Computed values

When NiSnBr6 (R3, #146) is calculated with rev-vdW-DF2, the electron effective mass is 2.30 m_e.

We ran PBE on Si2GeO6 (C2, #5) (+0.75% [100] uniaxial strain) and found that its electron effective mass is 0.54 m_e.